Calculated properties

potassium lutetium double phosphate (P3̄m1) | DFT-r2SCAN (remark: without LO-TO splitting) | highest zone-center phonon frequency: 1189 cm-1